Computed values

DFT (LDA) predicts that rock-salt cadmium telluride (space group Fm-3m, cubic) has a near-Fermi-level density of states (DOS, window half-width ≈ 0.4 eV) of 0.432 states/eV per atom.

DFT-r2SCAN gives tetragonal CdHgTe2 (space group P4/mmm, tetragonal) ((1+1) SL) a near-Fermi-level density of states (DOS, window half-width ≈ 0.4 eV) of 0.423 states/eV per atom.